1. wurtzite zinc(II) selenide: LDA incompressibility 71 GPa [expt.: ZnSe (F-43m): bulk modulus = 61.8 GPa]
2. AuAsS2 (P-1): PBEsol incompressibility 24 GPa
3. InZnAgSe3 (Cm): PBEsol incompressibility 57 GPa
4. AuK5IBr3 (Cm): PET-OMAD-S (machine-learned potential) incompressibility 12 GPa
5. Ta3Ru (Pm-3n): PBEsol incompressibility 248 GPa
6. Fe2Pt5Pd (I4/mmm): PET-OMat-S (machine-learned potential) (remark: not the ground state) incompressibility 195 GPa
7. Au2AgZn (P4/mmm): HISS incompressibility 121 GPa
8. Zn4Se2STe (Pm): PET-OMat-S (machine-learned potential) incompressibility 53 GPa
9. In3AlO4F4 (P3m1): HSE06 incompressibility 123 GPa
10. Nb3CN2 (Amm2): PBEsol incompressibility 291 GPa
11. ZrHfY4N6 (C2/m): PBEsol incompressibility 204 GPa
12. Bi2AuHgAs2 (Pm): PBEsol incompressibility 65 GPa
13. Sn5Sr (P6/mmm): PET-OMAD-S (machine-learned potential) incompressibility 42 GPa
14. Ni2SnSb (R-3m): HSE06 (remark: doubtful: it relaxed to a cell whose proportions differ from the given one's by over 8%) incompressibility 103 GPa
15. MgAg2SiS4 (P-42m): PBEsol incompressibility 68 GPa
16. Cu2NiNb (P4mm): HSE06 incompressibility 158 GPa
17. GaBaSiF (P4/nmm): PET-MAD-S 1.6 (machine-learned potential) incompressibility 52 GPa
18. AlPd2Hf (P4/mmm): PET-OMAD-S (machine-learned potential) incompressibility 153 GPa
19. ordered ZnS0.8Te0.2 (R3m): SevenNet-0+D3(BJ) (machine-learned potential) incompressibility 68 GPa
20. IrErSi3 (I4mm): SevenNet-0 (machine-learned potential) incompressibility 129 GPa
21. ReFeB2 (Amm2): PBEsol incompressibility 337 GPa
22. SnPb2Se3 (P-3m1): PBEsol incompressibility 54 GPa
23. RhTiSi (Pnma): PBEsol incompressibility 204 GPa
24. SnIn3Ag8 (Imm2): SevenNet-0 (machine-learned potential) incompressibility 70 GPa
25. Ga3P2As (Pmn2_1): r2SCAN incompressibility 83 GPa
26. HfTiZr4N6 (P3m1): SevenNet-0 (machine-learned potential) incompressibility 266 GPa
27. SnMg2GeO6 (R3): BLYP incompressibility 132 GPa
28. InSrN (P4/nmm): MACE-MPA-0 (machine-learned potential) incompressibility 51 GPa
29. In2Ag (Fm-3m): r2SCAN incompressibility 54 GPa
30. Pt2MgYSb2 (P-4m2): r2SCAN incompressibility 105 GPa
31. Ta2PdRh3Al2 (I4mm): PET-OMAD-S (machine-learned potential) incompressibility 207 GPa
32. MgZn2SSe2 (I-4m2): PBEsol incompressibility 63 GPa